Task: estimate the r²SCAN result for the (21-30) surface of MnZn3 [P63/mmc].
Answer: work function Φ 4.41 eV

Task: estimate the r²SCAN result for a (211) slab of PtGe2 [Fm-3m].
Answer: work function Φ 4.57 eV

Task: estimate the GGA-PBEsol result for a (10-12) slab of V4CAs3 [P63/mmc].
Answer: work function Φ 4.49 eV

Task: estimate the r²SCAN result for a (015) slab of W3Ti [Immm].
Answer: work function Φ 4.08 eV

Q: What does r2SCAN+D4 give for a (0001) slab of Rh3Pt2O6 [P-3m1]?
A: The work function Φ is 7.10 eV.

Q: What does r²SCAN give for a (010) slab of Al2GaCo [Cmcm]?
A: The work function Φ is 4.55 eV.

Task: estimate the r²SCAN result for the (131) surface of Ag5InSn [C2/c].
Answer: work function Φ 4.40 eV

Task: estimate the r²SCAN result for the (01-12) surface of NbW3 [R-3m].
Answer: work function Φ 3.81 eV

Task: estimate the r²SCAN result for a (211) slab of W-phase Zn2MgY.
Answer: work function Φ 3.51 eV

Task: estimate the r²SCAN result for a (11-22) slab of Nb2Zr3Ge3 [P63/mcm].
Answer: work function Φ 3.82 eV

Task: estimate the r²SCAN result for the (10-10) surface of HfZrN2 [P63/mmc].
Answer: work function Φ 3.12 eV

Task: estimate the r²SCAN result for the (10-13) surface of Ti2SiC [P63/mmc].
Answer: work function Φ 4.19 eV

Q: What does r²SCAN give for the (001) surface of CsAu2Zn2 [I4/mmm]?
A: The work function Φ is 1.63 eV.

Task: estimate the r²SCAN result for a (100) slab of IrMo3 [Pm-3n].
Answer: work function Φ 4.50 eV

Q: What does r²SCAN give for the (210) surface of Sc3BiN [Pm-3m]?
A: The work function Φ is 3.22 eV.

Q: What does r²SCAN give for a (11-20) slab of Sn2CuPt3Hf3NaSb2 [R3m]?
A: The work function Φ is 4.16 eV.

Task: estimate the r2SCAN+D4 result for the (201) surface of ZrTe2S [P21/m].
Answer: work function Φ 4.28 eV

Task: estimate the r²SCAN result for a (111) slab of NiFeSi4 [I41/amd] (non-spin-polarized).
Answer: work function Φ 4.99 eV

Q: What does r²SCAN give for a (01-12) slab of Sc3Te2Se [R-3m]?
A: The work function Φ is 3.41 eV.

Task: estimate the r²SCAN result for a (001) slab of Mo5GeB2 [I4/mcm].
Answer: work function Φ 4.51 eV

Q: What does r²SCAN give for the (20-23) surface of CrB2 [P63/mmc] (no spin)?
A: The work function Φ is 4.33 eV.
In experiments on CrB2 (P6/mmm), the work function is 3.36 eV (thermionic constant term, thermionic emission).

Task: estimate the r²SCAN result for a (11-23) slab of W2ZrN4 [P-31m].
Answer: work function Φ 3.92 eV

Task: estimate the r²SCAN result for a (001) slab of V2TiC3 [Immm].
Answer: work function Φ 4.05 eV

Task: estimate the r²SCAN result for the (10-11) surface of YbCo2Al9 [P6/mmm] (no spin).
Answer: work function Φ 3.95 eV